| compound | symmetry | functional | result |
|---|---|---|---|
| Ac₂GeBr₂ | R3̄m | r2SCAN+rVV10 | m*_DOS (electrons) 1.5 m_e; effective density of states at the conduction band edge at room temperature 4.5e+19 per cm³; energy of the next conduction band above the lowest one 1.85 eV; hole effective mass 1.1 m_e; valence band DOS mass 7.0 m_e; effective DOS N_v (T = 300 K) 4.6e+20 per cm³ |
| LaMoO4Br | Pc | DFT-r2SCAN | m*_DOS (electrons) 5.6 m_e; effective density of states at the conduction band edge at room temperature 3.3e+20 per cm³; energy of the next conduction band above the lowest one 0.02 eV; hole effective mass 1.2 m_e; valence band DOS mass 2.1 m_e; effective DOS N_v (T = 300 K) 7.4e+19 per cm³ |
| Pu₂AgLi₃Se₆ | C2/m | DFT-r2SCAN | m*_DOS (electrons) 10 m_e; effective density of states at the conduction band edge at room temperature 8.5e+20 per cm³; separation between the lowest conduction band and the next one of the same spin 0.00 eV; hole effective mass 1.7 m_e; valence band DOS mass 2.6 m_e; effective DOS N_v (T = 300 K) 1e+20 per cm³ |
| RbTlB₂F₈ | R3̄m | DFT-r2SCAN | m*_DOS (electrons) 0.89 m_e; effective density of states at the conduction band edge at room temperature 2.1e+19 per cm³; energy of the next conduction band above the lowest one 1.92 eV; hole effective mass 5.4 m_e; valence band DOS mass 12 m_e; effective DOS N_v (T = 300 K) 1.1e+21 per cm³ |
| CrLi₄SiO₆ | C2 | r2SCAN+U | m*_DOS (electrons) 4.0 m_e; effective density of states at the conduction band edge at room temperature 2e+20 per cm³; separation between the lowest conduction band and the next one of the same spin 2.54 eV; absolute energy difference between the majority- and minority-spin conduction band edges 1.61 eV; hole effective mass 3.1 m_e; valence band DOS mass 1.9 m_e |
| Ag₂ErDyO₄ | P3̄m1 | DFT-r2SCAN | m*_DOS (electrons) 0.63 m_e; effective density of states at the conduction band edge at room temperature 1.3e+19 per cm³; energy of the next conduction band above the lowest one 1.11 eV; hole effective mass 2.4 m_e; valence band DOS mass 12 m_e; effective DOS N_v (T = 300 K) 9.9e+20 per cm³ |
| Fe₂PbCsBr₈ | Cm | r2SCAN+U+rVV10 | m*_DOS (electrons) 19 m_e; effective density of states at the conduction band edge at room temperature 2.1e+21 per cm³; separation between the lowest conduction band and the next one of the same spin 0.00 eV; hole effective mass 21 m_e; valence band DOS mass 7.9 m_e; effective DOS N_v (T = 300 K) 5.5e+20 per cm³ |
| SnAl₂OCl₆ | P2₁/c | r2SCAN+rVV10 | m*_DOS (electrons) 5.7 m_e; effective density of states at the conduction band edge at room temperature 3.5e+20 per cm³; energy of the next conduction band above the lowest one 0.00 eV; hole effective mass 22 m_e; valence band DOS mass 13 m_e; effective DOS N_v (T = 300 K) 1.1e+21 per cm³ |